Calculated properties

Q: What does r2SCAN meta-GGA give for the Sn impurity in the coherent twin boundary (Σ3 [1-10](111) symmetric tilt) of FCC Ir (dopant on Ir site, 1.3 dopant atoms/nm²)?
A: The nearest-neighbor Sn-Ir distance (shortest) is 2.76 Å, the Bader charge q_B of the Sn impurity is 1.18 e and the change in grain boundary normal expansion with respect to the clean boundary is 0.03 Å.